{"formula": "RbC2N2I3", "sg": "Pmmn", "case": "Se substituting for I (1-fold site), 1 in 12", "xc": "DFT-r2SCAN", "substitutional energy [eV]": 0.92}
{"formula": "hexagonal BiTeCl", "sg": "No. 186", "case": "atomically thin sheet, 2-layer stack", "xc": "DFT (LDA)", "hole effective mass (harmonic mean over directions) [m0]": 1.226}